{"formula": "wurtzite GaN", "sg": "P63mc", "case": "Be on Ga's site next to Mn on Ga's site, charge +1, Cs symmetry, local vibrational mode: the highest of 3 found about its light atoms, in a phonon gap", "xc": "r²SCAN", "share of the mode's kinetic energy (on an N 1.74 Å from the defect's Be, the higher in share of 2 such)": 0.27, "share of the mode's kinetic energy (on the defect's Be)": 0.26, "share of the mode's kinetic energy (on an N 1.75 Å from the defect's Be)": 0.12, "share of the mode's kinetic energy (on an N 1.74 Å from the defect's Be, the lower in share of 2 such)": 0.11, "angle of the motion from the c axis (for the defect's Be) [degrees]": 90}